DFT results

compound  space group  system  functional  remark  result
amorphous Al2O3 on amorphous InGa3Zn2O8  -  O vacancy with added 2 H (charge +4; 1.1 Å into the amorphous Al2O3 from the interface; nearest its centre are O at 1.2 Å, Al at 1.5 Å and H at 1.8 Å) in a stack  PBEsol on HSE06 geometries  atoms' shifts narrowly missed their lab check; one small model of the interface; includes a wider rearrangement of the stack; atoms move off their sites; the passivant doesn't stay bonded at the defect  initial-state O 1s binding-energy shift caused by the defect (one atom 1.2 Å from the defect's centre) 1.05 eV; initial-state Al 2p binding-energy shift caused by the defect (one atom 1.5 Å from the defect's centre) 1.10 eV; initial-state O 1s binding-energy shift caused by the defect (one atom 2.0 Å from the defect's centre) 2.35 eV; initial-state Ga 2p binding-energy shift caused by the defect (one atom 2.2 Å from the defect's centre) 0.84 eV; initial-state O 1s binding-energy shift caused by the defect (one atom 2.3 Å from the defect's centre) 1.56 eV; initial-state O 1s binding-energy shift caused by the defect (one atom 2.5 Å from the defect's centre) 0.39 eV
amorphous In-Ga-Zn oxide (In:Ga:Zn = 3:1:1)  -  In atom (bonded to 6 O; 2.58 Å from the defect) at interstitial H (charge -1; as a hydroxyl; nearest metals In at 2.6 Å, In at 2.6 Å, In at 3.2 Å, Ga at 3.3 Å and Zn at 3.7 Å)  r2SCAN  such values missed their lab check, which had only other elements; a learned potential made the glass; metals trap two of the electrons, and in HSE06 such forms are almost never as stable as charge +1  quadrupole coupling C_Q of ¹¹⁵In 304 MHz; field-gradient asymmetry η 0.58
the reaction SiFI3* → SiI3* + F* on Si-terminated PtSi(011) (axes b < a < c)  -  -  optB88-vdW//rev-vdW-DF2  not checked against measurements; a pose with a barely broken bond is lower  reaction energy (each species adsorbed separately) -1.44 eV
the reactant complex of the gas-phase abstraction Zn(CH3)2 + OH → Zn(CH2)(CH3) + H2O  -  doublet  PW6B95-D3(BJ)//ωB97X-D3(BJ)  not checked against measurements  enthalpy at 298 K relative to the separated reactants -129.7 kJ/mol
4H-SiC(0001):H  -  reaction SiCl2(g) + H* → SiHCl2* (insertion in a surface bond) at a surface Si atom, 0.98 nm² surface cell  transition-state theory on HSE06-D3(BJ)//r2SCAN+rVV10  not checked against measurements  log10 of the rate of crossing the barrier in s⁻¹ (from the gas at 1 Torr, per free site, 1100 °C) 0.8; log10 of the rate of crossing the barrier in s⁻¹ (from the gas at 1 Torr, per free site, 1350 °C) 1.0; log10 of the rate of crossing the barrier in s⁻¹ (from the gas at 1 Torr, per free site, 1600 °C) 1.2; log10 of the rate constant of crossing the barrier in s⁻¹ (from the adsorbed state, 1100 °C) 9.3; log10 of the rate constant of crossing the barrier in s⁻¹ (from the adsorbed state, 1350 °C) 9.7; log10 of the rate constant of crossing the barrier in s⁻¹ (from the adsorbed state, 1600 °C) 10.0
InGaZnO4 in a low-density amorphous state at 5.53 g/cm³  -  Zn atom (bonded to 4 O; 3.52 Å from the defect) at an O vacancy (charge 0; the missing O was bonded to 1 In, 2 Ga and 1 Zn; nearest metals Ga at 1.7 Å, Zn at 1.8 Å, In at 2.4 Å, Ga at 2.5 Å and Ga at 3.4 Å)  HSE06 on r2SCAN geometries  such values missed their lab check; a learned potential made the glass  quadrupole coupling C_Q of ⁶⁷Zn -25.8 MHz
unsupported w-GaN(11-20) film (P6_3mc, 10 cation layers)  -  each surface carrying 4 added H2O per 29 Å²  r2SCAN+rVV10  not checked against measurements  effective coordination number in cation layer 1 (counted from the surface, mean of both faces) 3.9; effective coordination number in cation layer 2 (counted from the surface, mean of both faces) 4.0; effective coordination number in cation layer 3 (counted from the surface, mean of both faces) 4.0; effective coordination number in cation layer 4 (counted from the surface, mean of both faces) 4.0; effective coordination number in cation layer 5 (counted from the surface, mean of both faces) 4.0
amorphous SiO2 with 4.1 OH per 100 Å² of surface  -  reaction O-H* + HfCpCl3 → O-HfCl3* + CpH (HfCpCl3 = trichloro(cyclopentadienyl)hafnium) at a full inhibitor layer of (dimethylamino)trimethylsilane (bound by SiMe3(NMe2) + H* → SiC3H9* + C2H7N; 2.8 per nm²), 1.45 nm² supercell, gas pressure 10 Pa  transition-state theory on ωB97M-V//r2SCAN+rVV10  not checked against measurements; a higher saddle may lie on the way; one patch of a glass that a learned potential made; the slab has a lower form; with estimated vibrations  log10 of the rate constant of the reaction from the adsorbed state in s⁻¹ (250 °C) -15.7
vacancy-compensated Sr-doped Pca2₁ ZrO2, Sr on 3.12% of cation sites and vacancies on 1.56% of O sites  -  uniform switching through the tetragonal structure, (111) film, ε_biax = -1%, one quasirandom Zr31SrO63 cell  HSE06 on r2SCAN+rVV10 geometries  -  calculated band gap (at the transition state) 5.2 eV
Si2N2O  Cmc21  vacancy of O next to a vacancy of Si, charge -1, spin 1/2, about C1 symmetry, nucleus: Si with 1 O at 1.64 Å and 3 N at 1.69 to 1.76 Å, 1.69 Å from the atom with the most spin  DD-PBE0 on HSE06 geometries  -  net spin on the atom (in its Voronoi cell) 0.007 electrons
single I_Al defect 5.7 Å beneath the Al-terminated NiAl(100) surface  -  -  RPBE on rescaled rev-vdW-DF2 geometries  the same calculation in rev-vdW-DF2 missed its lab check on pure metals; the clean slab may be magnetic  substitution energy (I taken from gaseous HI minus ½ H2, Al returned to solid Al) 5.10 eV
gas-phase ion-pair formation e⁻ + AlH(NHtBu) → Al(NHtBu)⁺ + H⁻ + e⁻  -  -  B2GP-PLYP-D3(BJ)//ωB97X-D3(BJ)  not checked against measurements  thermochemical threshold energy at 0 K 9.00 eV
gas-phase ligand-exchange reaction Rh(CH2CHCH2)3 + AlCl3 → Rh(CH2CHCH2)2Cl + Al(CH2CHCH2)Cl2  -  -  PW6B95-D3(BJ)//ωB97X-D3(BJ)  not checked against measurements  reaction enthalpy at 298 K 87.4 kJ/mol
Si(100)-(2×1):H with one H per dimer atom  -  reaction Si-H* + HfCl4 → Si-Cl* + HfHCl3 at a full inhibitor layer of butylphosphonic acid (bound by BuPO3H2 + H* → PC4H10O3* + H2; 5.1 per nm²), less one molecule per cell,, 1.18 nm² supercell, gas pressure 10 Pa  transition-state theory on optB88-vdW//r2SCAN+rVV10  not checked against measurements; with estimated vibrations  log10 of the rate constant of the reaction from the adsorbed state in s⁻¹ (250 °C) -5.9
cubic YSn3  -  monocrystalline with (001) top facet, current flow along [100], zero surface specularity  r2SCAN + a Boltzmann size-effect model  not checked against measurements; its bulk resistivity comes from a calculation that missed its lab check; the phonons aren't converged  square-wire resistivity at 295 K (5 nm wide) 47.7 μΩ cm; square-wire resistivity at 295 K (10 nm wide) 37.4 μΩ cm; square-wire resistivity at 295 K (20 nm wide) 32.5 μΩ cm
β-Si3N4(0001) (NH2: 6.0 nm⁻², NH: 6.0 nm⁻²)  -  band of the free N-H stretch of weakly hydrogen-bonded NH2 bonded to Hf and Si (one mode per cell) at the reacting site before the step N-HfCl3* + NH3 → N-HfCl2(NH2)* + HCl (earlier: HfCl4 binds at N-H and loses Cl as HCl), cell area 1.5 nm²  PBEsol  -  mean length of the stretching bonds 1.029 Å
a-In–Ga–Zn–O with cation ratio In:Ga:Zn = 1:4:1  -  Zn atom (bonded to 5 O; 2.40 Å from the defect) at an O vacancy holding one H (charge -1; as H on metal; the missing O was bonded to 3 Ga; nearest metals Ga at 1.8 Å, Ga at 2.0 Å, Ga at 2.3 Å, In at 2.8 Å and Ga at 2.9 Å)  r2SCAN  such values missed their lab check; a learned potential made the glass; metals trap two of the electrons, and in HSE06 such forms are almost never as stable as charge +1; includes a lasting rearrangement of the glass  quadrupole coupling C_Q of ⁶⁷Zn 14.3 MHz; field-gradient asymmetry η 0.47
reaction Mo(CH3C(CH2)(CH3)N)((CH3)3CN)* → Mo((CH3)3CN)* + CH3C(CH2)(CH3)N* on Si-terminated Mo3Si(110)  -  -  harmonic transition-state theory on rev-vdW-DF2  this method missed its lab check on barriers  log10 of the forward rate constant in s⁻¹ (200 °C) 3.1; log10 of the forward rate constant in s⁻¹ (300 °C) 4.9; log10 of the forward rate constant in s⁻¹ (400 °C) 6.2; log10 of the backward rate constant in s⁻¹ (300 °C, per site at unit coverages) 5.6
the reactant complex of the gas-phase protolysis NbCl5 + CH3CH(CH3)OH → Nb(CH3CH(CH3)O)Cl4 + HCl  -  singlet  ωB97X-D3(BJ)  -  entropy at 298 K and 1 bar relative to the separated reactants -163.6 J/(mol K); total Hirshfeld charge on the first reactant's atoms -0.21 e
HexSH adsorbed on amorphous HfO2 with 6.7 OH per nm²  -  0.84 intact molecules per nm²  r2SCAN+rVV10  one small patch, and a learned potential made the glass  shortest bond from adsorbate S to surface Hf 2.95 Å; largest change in S-C bond length on adsorption 0.013 Å
a-In–Ga–Zn–O with cation ratio In:Ga:Zn = 1:3:6  -  Ga atom (neighbours O at 1.85, 1.86, 1.88 and 1.89 Å; nearest metal Ga at 2.95 Å; 5.09 Å from the defect) at an O vacancy holding one H (charge 0; as H on metal; the missing O was bonded to 1 Ga and 3 Zn; nearest metals Zn at 1.5 Å, Ga at 2.1 Å, Zn at 2.6 Å, Zn at 3.1 Å and Ga at 3.2 Å)  LAK on r2SCAN geometries  not checked against measurements; a learned potential made the glass; the isotropic part lacks core polarization; this form is never the stable one in HSE06  isotropic ⁶⁹Ga hyperfine coupling 19.5 MHz; principal ⁶⁹Ga hyperfine value (smallest in size) 18.3 MHz; principal ⁶⁹Ga hyperfine value (middle in size) 18.8 MHz; principal ⁶⁹Ga hyperfine value (largest in size) 21.4 MHz
gaseous MoCp(CO)2(NO)  -  -  ωB97M-V//PBE0-D3(BJ)  -  ground-state spin multiplicity 1
CH2C(O)CHC(CH2)O* + O* → CH2C(O)CHC(CH)O* + OH* on Rh(111)  -  -  RPBE//rev-vdW-DF2  not checked against measurements  reaction energy (each species adsorbed separately) 0.68 eV
Si27C18O45H54 model of organosilicate glass (SiCOH) with a methyl-to-silicon ratio of 2:3  -  reaction Si-CH3 + H2S → Si-SH + CH4 of one molecule with one Si-CH3 bond, via the lowest-energy TS located among the bonds studied  r2SCAN on r2SCAN+rVV10 geometries  barely checked against measurements; the glass is a bond-switching model; probably about 0.2 eV too low, to judge by coupled cluster on molecules  activation barrier (from the molecule's lowest state beside the bond) 2.18 eV
pristine W(110)  -  reaction HfI4 → HfI3* + I* at a full inhibitor layer of acetic acid (bound by AcOH → C2H3O2* + ½ H2; 7.4 per nm²), 1.48 nm² supercell, gas pressure 10 Pa  transition-state theory on rev-vdW-DF2//r2SCAN+rVV10  not checked against measurements; from a constrained structure, not a true saddle; the final products' energy is unknown; with estimated vibrations  log10 of the net rate per site in s⁻¹, ignoring competing reactions (150 °C) -49.4; log10 of the net rate per site in s⁻¹, ignoring competing reactions (250 °C) -40.4; log10 of the net rate per site in s⁻¹, ignoring competing reactions (350 °C) -34.2
O migration (outward) at CoSi2(111) (Si termination)  -  least tightly bound of 2 adsorbed O per cell (4.0 per nm²), returning to its most stable surface site from its most stable site up to 2.58 Å below, with the others kept on the surface  rev-vdW-DF2  not checked against measurements; the thin clean slab is slightly more stable with its upper planes slid; a whole plane shifted sideways, so it may depend on the slab's size; only for the fall into a nearer minimum, so the whole way out may be far slower; the saddle leads to a state with another adatom moved  rate prefactor (300 °C) 6.6e+12 s⁻¹
Ru(0001) surface reaction H* + AlF* → HF* + Al*  -  -  RPBE//rev-vdW-DF2  only an estimate, as no saddle converged; the top lies below the separated reactants or products  activation barrier from the separately adsorbed reactants 2.35 eV
vacancy-compensated Dy-doped Pca2₁ HfO2, Dy on 6.25% of cation sites and vacancies on 1.56% of O sites  -  zero stress, single Hf30Dy2O63 SQS, homogeneous polarization switching via the tetragonal phase  r2SCAN+rVV10  the tetragonal structure is distorted  mean travel of the anions relative to the cations 0.536 Å; effective charge of an anion over its travel -1.95 e
interstitial O in amorphous In-Ga-Zn oxide (In:Ga:Zn = 2:1:1)  -  at a site where it rests at charge 0 as a peroxide ion, with O bonded to Ga at 1.87 Å, In at 2.22 Å, and O bonded to Zn at 2.12 Å, In at 2.13 Å, In at 2.50 Å, Fermi level at the conduction band minimum, against ½O2  DD-PBE0  a learned potential made the glass; not checked against measurements, and a related check on crystals missed; one site in one model  formation energy (charge 0) 1.29 eV
SiO2 on Si(001) (model 3)  -  O atom (bonded to 2 Si at 1.61 to 1.66 Å with an angle of 133°; 5.2 Å from the defect's centre; 1.6 Å into the amorphous SiO2 from the interface) at a regular Si-Si bond with added F (charge -1; 0.4 Å into the Si from the interface) in a stack  r2SCAN ΔSCF on HSE06 geometries  atoms' shifts narrowly missed their lab check; one small model of the interface; the passivant doesn't stay bonded at the defect; the named bond stays whole, and another breaks  core-level O 1s binding-energy shift (relative to the same atom without the defect) -0.63 eV
reaction TiCpCl3* + SiI3* → TiCpCl2* + SiClI3* on Si-terminated C54-TiSi2(111)  -  -  r2SCAN+rVV10//rev-vdW-DF2  this method puts whole depositions too far uphill  reaction energy (each species adsorbed separately) 0.61 eV
Ti5Si3  P63/mcm  -  RPBE + Boltzmann transport  the same calculation in r2SCAN missed its lab check  phonon-limited resistivity at 673 K (along a) 180 μΩ cm; phonon-limited resistivity at 673 K (along c) 85.3 μΩ cm; phonon-limited resistivity at 673 K (averaged over directions) 131 μΩ cm